Computed values

Task: estimate the r2SCAN+D3(BJ) result for Sb substituting for Te (site 1 of 2) in Cd6SSe3Te2 [Pm] (1 in 8).
Answer: calculated gap between filled and empty levels 0.000 eV